DFT results

Crystal; Space group; System; Theory; Formation energy [eV/atom]
Hf1 Ir1 Ni1 Si3; R3m, No. 160; -; DFT-PBEsol; -0.65
C1 P1 Y10; R3̄m, No. 166; 2 + 2 superlattice; DFT (r2SCAN); -0.36
Sn1 Y1; Cmcm, No. 63; -; DFT-PBEsol; -0.85
AuSF; C2/m; -; r²SCAN+D3(BJ)-ATM; -0.49